First-principles data

Q: What does hybrid DFT (HSE06) give for S substituting for B (site 2 of 3) in HfFeB4 [Cmmm] (1 in 16)?
A: The density of states within about 0.4 eV of the Fermi level is 0.248 states/eV per atom.

Q: What does r2SCAN+SOC give for a neutral Ti-on-Nb antisite (TiNb) (site 2 of 3) in trigonal Nb₃TiZr₂N₆ [#156] (48-atom supercell)?
A: The density of states within about 0.4 eV of the Fermi level is 0.364 states/eV per atom.